First-principles data

When a (11-20) slab of trigonal Ba1 Ga2 Pd2 Y1 in No. 164 (thickness t = 9.0 Å) is calculated with SCAN+rVV10, the work function φ is 3.25 eV.
We ran GGA-PBEsol on a (11-20) slab of rhombohedral C1 Hf2 Se1 in No. 160 (thickness t = 10.1 Å) and found that its work function φ is 3.82 eV.
When a (101) slab of tetragonal Ru2 Ti3 in No. 123 (thickness t = 6.0 Å) is calculated with r²SCAN, the work function φ is 3.80 eV.
When a (11-20) slab of rhombohedral Ca4 La1 in No. 166 (thickness t = 7.6 Å) is calculated with vdW-DF-C09, the work function φ is 1.70 eV.
When a (101) slab of tetragonal Au4 Nb1 in No. 139 (thickness t = 5.7 Å) is calculated with HSE, the work function φ is 4.68 eV.
We ran LDA on a (10-10) slab of Sb2 Sn1 Ti6 (thickness ≈ 12 Å, indices referred to the ordered cell) and found that its work function φ is 3.68 eV.
We ran r²SCAN+SOC on the (001) surface of Ta11Ru in Immm (20.6 Å film) and found that its work function φ is 4.84 eV.
When a (110) slab of cubic Cr1 Mo1 in No. 221 (thickness t = 12.7 Å) is calculated with HSE12s, the work function φ is 4.75 eV.
When a (001) slab of orthorhombic Ni1 Sc1 Ti1 in No. 62 (thickness t = 7.3 Å) is calculated with r²SCAN, the work function φ is 2.88 eV.
We ran BLYP on a (110) slab of tetragonal La2 O1 in No. 123 (thickness t = 7.7 Å) and found that its work function φ is 1.23 eV.
When a (010) slab of orthorhombic C2 Mo1 U1 in No. 62 (thickness t = 7.9 Å) is calculated with r²SCAN, the work function φ is 3.34 eV.
When a (100) slab of orthorhombic Mn1 O8 Sb2 V1 in No. 65 (thickness t = 9.7 Å) is calculated with SOGGA, the work function φ is 5.54 eV.